monoclinic BaScF (space group C2/c) / DFT-r2SCAN (remark: the magnetic order is undecided) / net magnetic moment μ: 0.28 μ_B/atom
tetragonal ZnFe₂GeN₄ (space group I4̄2m) / DFT-r2SCAN / net magnetic moment μ: 0.00 μ_B/atom